First-principles data

According to CCSD(T)//ωB97X-D3(BJ), the gas-phase dissociative ionization e⁻ + nPrSH → C2H5⁺ + CH2SH + 2 e⁻ (parent molecule: 1-propanethiol) (remark: not checked against measurements) has a thermochemical threshold energy at 0 K of 11.59 eV.
According to r2SCAN-D4//ωB97X-D3(BJ), dissociative electron attachment to gas-phase IrOCl3 yielding IrCl3⁻ + O (remark: not checked against measurements; a ground state's spin is unsure) has a thermochemical threshold energy at 0 K of 1.07 eV.
At the r2SCAN on r2SCAN+rVV10 geometries level, 2H-MoSe2 (P63/mmc) with Br on 1.56% of the Se sites (5.0×10²⁰ cm⁻³) (bulk layered crystal, periodic array of neutral dopants, at the undoped r2SCAN+rVV10 lattice, no spin-orbit coupling) (remark: not checked against measurements; the mass is rough, as the band is strongly mixed) shows a band velocity relative to the undoped band's (corrected for the array's band folding, at the Fermi surface) of 0.90.
According to DFT-r2SCAN, an In atom (bonded to 4 O and 1 H; to 6 O without the defect; 2.16 Å from the defect) at an O vacancy holding two H (charge +2; as one H on metal and a hydroxyl; the missing O was bonded to 4 In; nearest metals In at 2.1 Å, In at 2.3 Å, In at 2.6 Å, In at 2.6 Å and In at 3.3 Å) in a-InGaZnO (In:Ga:Zn = 4:2:3) (remark: such values missed their lab check, which had only other elements; a learned potential made the glass) has a quadrupole coupling C_Q of ¹¹⁵In of 355 MHz and a field-gradient asymmetry η of 0.37.
According to r2SCAN-D4/SMD//B3LYP-D4, the aqueous HF + HCl etch step that breaks the Si-O bond of the SiO<sub>2</sub> model cluster Si(OH)<sub>3</sub>-OSi(OH)<sub>3</sub> (reactants plus 3 explicit H2O, preformed etchant complex conc. 1 M, associative mechanism, alt. to lowest path found) (remark: this method missed its lab check) has a Gibbs energy barrier at 25 °C (largest rise from the reactants or any minimum reached first) of 50.3 kJ/mol.
According to ωB97M-V//ωB97X-D3(BJ), gaseous B(CH2SiMe3)Cl2 (name: dichloro(trimethylsilylmethyl)borane) has a change in the cation's energy on relaxing from the neutral's geometry of -0.83 eV.
At the ωB97X-D3(BJ) level, the reaction BCl<sub>3</sub>(g) + SiH<sub>4</sub>(g) → BCl<sub>2</sub>SiH<sub>3</sub>(g) + HCl(g) shows an activation entropy at 298 K and 1 bar (from separated reactants, singlet path) of -126.2 J/(mol K) and a zero-point contribution to the activation enthalpy (from separated reactants, singlet path) of -1.3 kJ/mol.
According to r2SCAN molecular dynamics, the recoil ejection of SiH from the surface of Si(100)-(2×1), with one NH2 and one H on each dimer, and every NH2 on the same side of the row (COM kick to SiH along the outward normal, E<sub>recoil</sub> = 9.659 eV, 3 Si-Si bonds to slab, group's Si at depth 2.28 Å from topmost atom, A<sub>cell</sub> = 1.18 nm², T = 0 K, one run) has a rise of the SiH (at 6.85 fs) of 0.54 Å, a rise of the SiH (at 14.22 fs) of 1.05 Å, a rise of the SiH (at 22.77 fs) of 1.54 Å, a rise of the SiH (at 33.27 fs) of 2.02 Å, a rise of the SiH (at 46.27 fs) of 2.52 Å and a rise of the SiH (at 62.04 fs) of 3.03 Å.
At the r2SCAN-D4//ωB97X-D3(BJ) level, the dissociative (e,2e) ionization of gas-phase GaF(OH) to OH⁺ and neutral GaF (remark: not checked against measurements) shows a thermochemical threshold energy at 0 K of 15.02 eV.
At the DFT-r2SCAN level, an O atom (bonded to 2 In and 1 Zn; 3.70 Å from the defect) at interstitial H (charge +1; as a hydroxyl; nearest metals Zn at 2.4 Å, Zn at 2.4 Å, Zn at 2.6 Å, Zn at 2.7 Å and Zn at 2.7 Å) in amorphous In-Zn oxide (In:Zn = 1:5) (remark: such values missed their lab check; a learned potential made the glass) shows a quadrupole coupling C_Q of ¹⁷O of -4.84 MHz and a field-gradient asymmetry η of 0.77.
At the DFT-r2SCAN level, a Hf-on-Mg substitution in rock-salt MgO (charge state +2) shows an on-site force constant of Hf (in any direction) of 29.2 eV/Å².
At the DFT (LDA) level, HfO<sub>2</sub> (polar orthorhombic, No. 29) doped with Nb on 6.25% of cation sites and N on 3.12% of anion sites (stress-free, single Hf<sub>30</sub>Nb<sub>2</sub>O<sub>62</sub>N<sub>2</sub> special quasirandom structure, collective polarization reversal through the nonpolar tetragonal intermediate) (remark: not checked against measurements; the tetragonal structure is distorted) shows a switching barrier of 75.5 meV per formula unit, an energy of the reversed state relative to the start, with the dopants left in place of -3.3 meV per formula unit and a spontaneous polarization (half the charge switched along c) of 56.7 μC/cm².
At the r2SCAN+rVV10//rev-vdW-DF2 level, the bond scission of adsorbed BH<sub>2</sub>Cl that gives BHCl* and H* on molybdenum (321) (remark: the same calculation in rev-vdW-DF2 missed its lab check; further bonds break past the saddle) shows an activation barrier from the adsorbed reactant of 0.21 eV and an energy of the transition state relative to the gas-phase reactant of -2.76 eV.
According to rev-vdW-DF2, the elementary step SiHI* + * → SiI* + H* on tetragonal WSi<sub>2</sub>(112) with Si termination (remark: this method missed its lab check; the barrier may be too low, as DFT didn't follow the whole path) has an activation barrier from the adsorbed reactant of 0.56 eV.
According to ωB97M-V/C-PCM//B3LYP-D4 with no outer waters, the aqueous half-reaction [RuF3(OH)(H2O)2] + H⁺ + e⁻ ⇌ [RuF3(H2O)3] (remark: the same calculation in ωB97M-V/SMD missed its lab check) has a standard reduction potential vs SHE of 0.93 V.
At the DFT-HSE06 level, interstitial Fe in beta-Si<sub>3</sub>N<sub>4</sub> (overall spin moment 3 μB when the defect charge is -1, 2 μB when it is -2, metastable arrangement when it is -1) shows a transition level above valence band (-1/-2) of 4.38 eV and a transition level below conduction band (-1/-2) of 1.39 eV.
According to r2SCAN on r2SCAN+rVV10 geometries, an O atom (in C2H3O2; bonded to C, and to 2 Y of the surface) of reacted acetic acid (split into C2H3O2 (on Y) and H (on O)) on bare bixbyite Y2O3(111) (coverage 0.52 per nm²) (remark: other products may be lower) has a Bader charge of O (ground state) of -1.33 e, a Bader charge of O (with the core hole, counting its charge) of -0.76 e and an adsorbate's gain of Bader electrons with the core hole (which overstates the charge transfer) of 0.15.
At the DFT-r2SCAN level, orthorhombic In<sub>2</sub>PtCa (Cmcm) (relaxed using the r2SCAN functional, a the shortest axis and b the longest) shows a ballistic conductance per area (across the (111) plane) of 0.490 ×10¹⁵ S/m².
At the transition-state theory on r2SCAN+rVV10 (no better than guessing on published processes) level, the initial uptake of (1-ethyl-1,4-cyclohexadiene)(ethylbenzene)ruthenium after the inhibitor ethanol (100 Pa; a full layer wherever it stays) on bare TiN(100) compared with a-Si<sub>3</sub>N<sub>4</sub> terminated by 4.3 NH<sub>2</sub> and 4.3 NH groups per nm² (P<sub>prec</sub> = 10 Pa) (remark: this method missed its lab check on sticking probabilities; first steps on ideal surfaces, not a film's selectivity; one patch of a glass that a learned potential made; the limits are for a further step that takes 1 s or no time; the slab has a lower form; this approach missed its lab check on selectivity; uptake on Si3N4 is rough; uptake on TiN(100) may be too low) shows a lower limit of log10 of the uptake rate on TiN(100) over that on Si3N4 (150 °C) of -52.8 and a upper limit of log10 of the uptake rate on TiN(100) over that on Si3N4 (150 °C) of -50.5.
At the r2SCAN+rVV10 level, AlMe2Cl adsorbed on bare α-MoO3(010) (coverage 0.77 per nm², intact) (remark: the gap nearly closes, so it's sensitive to the cell and method; at best metastable, as a reacted form is lower in r2SCAN+rVV10) shows a deformation energy of the surface of 0.14 eV, a deformation energy of the adsorbate of 0.20 eV, an interaction energy of the deformed adsorbate and surface of -1.25 eV and a nonlocal dispersion term of the adsorption energy of -0.31 eV.
According to r2SCAN+rVV10, a shorted FeCAP made of (111)-oriented Pca21 Hf<sub>0.5</sub>Zr<sub>0.5</sub>O<sub>2</sub> and Ru(0001) electrodes (6 cation planes thick, ordered alloy, hcp Ru strained to fit the film, abrupt single-domain model, polarization counted from cubic fluorite, with Nb in place of all the outermost cations and 1/2 O added for each outermost cation at its top interface, polarized toward the top interface, planes counted from the interface that the polarization points away from) (remark: not checked against measurements; the film became distorted at an interface) has an out-of-plane polar cation-anion offset in cation plane 1 of 0.16 Å, an out-of-plane polar cation-anion offset in cation plane 2 of 0.19 Å, an out-of-plane polar cation-anion offset in cation plane 3 of 0.18 Å, an out-of-plane polar cation-anion offset in cation plane 4 of 0.19 Å, an out-of-plane polar cation-anion offset in cation plane 5 of 0.19 Å and an out-of-plane polar cation-anion offset in cation plane 6 of 0.37 Å.
According to HSE06 ΔSCF on r2SCAN+rVV10 geometries, a surface O atom (bonded to 2 H and Hf; 0.5 Å above the adsorbate-free surface's top heavy atom) beside intact adsorbed CoCp(CO)2 on hydroxylated monoclinic HfO2(-111), with 2.3 terminal OH and 2.3 bridging OH per nm² (coverage 0.76 per nm²) (remark: its lab check passed, but had no case like this; a bond of the surface opens; less sure, as electrons probably drifted into a level that the hole pulls down) has a core-level O 1s binding energy (from the vacuum level of the adsorbate-free surface, calibrated to one measured line) of 539.81 eV and a core-level O 1s binding-energy shift (relative to the substrate's own line) of 4.61 eV.
At the RPBE + a Boltzmann size-effect model level, half-Heusler SnCuMg (monocrystalline, zero surface specularity, mean over crystallographic orientations) (remark: not checked against measurements; its bulk resistivity comes from a calculation that missed its lab check) shows a square-wire resistivity at 295 K (5 nm wide) of 28.4 μΩ cm, a square-wire resistivity at 295 K (10 nm wide) of 17.6 μΩ cm, a square-wire resistivity at 295 K (20 nm wide) of 12.0 μΩ cm and a square-wire resistivity at 295 K (50 nm wide) of 8.69 μΩ cm.
At the PBE0-D3(BJ)//ωB97X-D3(BJ) level, the I-loss channel forming YI<sub>2</sub>⁻ in DEA to gaseous YI<sub>3</sub> (remark: not checked against measurements) shows a thermochemical threshold energy at 0 K of 2.30 eV.